Calculated properties

Task: estimate the ωB97X-D3(BJ) result for gaseous SnH3(NCO) (name: trihydrido(isocyanato)tin).
Answer: center–ligand internuclear distance R(Sn–H) 1.693 Å, Sn–N interatomic distance 2.022 Å, H–Sn–H angle 113 degrees, smallest H–Sn–N valence angle 105 degrees and largest H–Sn–N bond angle 107 degrees